At the r2SCAN+rVV10 level, the reaction O-H* + Ru(cymene)(chd) → O-Ru(chd)(cymene·H)* (Ru(cymene)(chd) = (1,3-cyclohexadiene)(p-cymene)ruthenium) at a full inhibitor layer of bis(dimethylamino)dimethylsilane (bound by SiMe2(NMe2)2 + H* → SiC4H12N* + C2H7N; 2.1 per nm²), less one molecule per cell, on a-SiO2 with an OH site density of 4.1 sites/nm² (1.45 nm² cell) (remark: one patch of a glass that a learned potential made; the reference layer relaxed to a lower form; the slab has a lower form) shows a Bader charge of the reacting O atom at the transition state of -1.52 e, a Bader charge of the reacting H atom at the transition state of 0.38 e, a Bader charge of the reacting Ru atom at the transition state of 0.75 e and a Bader charge of the reacting C atom at the transition state of -0.16 e.

According to r2SCAN+rVV10, the reaction Mo(CO)6 → Mo(CO)5* + CO at a full inhibitor layer of HCOOH (bound by HCOOH + OH* → CHO2* + H2O; 4.5 per nm²), less one molecule per cell, on amorphous Al2O3 with 7.2 OH per nm² (1.11 nm² cell) (remark: one patch of a glass that a learned potential made; the slab has a lower form) has a Bader charge of the reacting O atom at the transition state of -1.52 e, a Bader charge of the reacting Mo atom at the transition state of 1.39 e and a Bader charge of the reacting C atom at the transition state of 1.22 e.

At the r2SCAN+rVV10 level, the reaction C4H10O3P* + H* → C4H10 + HO3P* at a full inhibitor layer of butylphosphonic acid (bound by BuPO3H2 + OH* → PC4H10O3* + H2O; 3.3 per nm²) on amorphous HfO2 with 6.7 OH per nm² (1.19 nm² cell) (remark: one patch of a glass that a learned potential made; other bonds change too) shows a Bader charge of the reacting O atom at the transition state of -1.20 e, a Bader charge of the reacting H atom at the transition state of 0.38 e, a Bader charge of the reacting C atom at the transition state of -0.46 e and a Bader charge of the reacting P atom at the transition state of 3.55 e.